Simulation summary

When Al₃CuPt₄La₂ (P-4m2) is calculated with r2SCAN, the reflectivity (450 nm) is 52 %, the reflectivity (550 nm) is 49 %, the reflectivity (633 nm) is 59 % and the reflectivity (650 nm) is 60 %.
When Pt₂Pd₄Mg₂B (I4/mmm) is calculated with r2SCAN, the reflectivity (450 nm) is 58 %, the reflectivity (550 nm) is 63 %, the reflectivity (633 nm) is 67 % and the reflectivity (650 nm) is 67 %.
We ran r2SCAN on Ti2Nb2Co (I4/mmm) and found that its reflectivity (450 nm) is 57 %, its reflectivity (550 nm) is 60 %, its reflectivity (633 nm) is 65 % and its reflectivity (650 nm) is 66 %.
We ran r2SCAN on Sr2AlGe (Amm2) and found that its reflectivity (450 nm) is 43 %, its reflectivity (550 nm) is 37 %, its reflectivity (633 nm) is 47 % and its reflectivity (650 nm) is 48 %.
When ZrScSeS (R3m) is calculated with r2SCAN, the reflectivity (450 nm) is 40 %, the reflectivity (550 nm) is 60 %, the reflectivity (633 nm) is 56 % and the reflectivity (650 nm) is 56 %.
We ran r2SCAN on NiY₂N₂ (I4/mmm) and found that its reflectivity (450 nm) is 26 %, its reflectivity (550 nm) is 25 %, its reflectivity (633 nm) is 28 % and its reflectivity (650 nm) is 31 %.
When Ca2InGa (Fm-3m) is calculated with r2SCAN, the reflectivity (450 nm) is 55 %, the reflectivity (550 nm) is 62 %, the reflectivity (633 nm) is 72 % and the reflectivity (650 nm) is 72 %.
When MgRu6Si5 (Immm) is calculated with r2SCAN, the reflectivity (450 nm) is 42 %, the reflectivity (550 nm) is 38 %, the reflectivity (633 nm) is 32 % and the reflectivity (650 nm) is 31 %.